Ru3Cr (#59), (001) face, d_slab = 13.8 Å | r²SCAN | mean distance to the closest neighbouring atom: 2.553 Å | extent of the slab's atomic coordinates along the surface normal: 12.15 Å | smallest interatomic separation: 2.514 Å
CsPdBr3 (C2/m) | HSE | V/N: 39.8 Å3/atom
Mo2Ru4CuAl (R-3m), (11-20) surface, 6.4 Å film | HSE | density of states within about 0.2 eV of the Fermi energy: 0.520 states/eV per atom
Mg2La3Pt2AuIn (Amm2), (010) surface, 6.6 Å film | HSE (remark: doubtful: it includes the strain energy of another functional's geometry) | γ_surf: 1.12 J m-2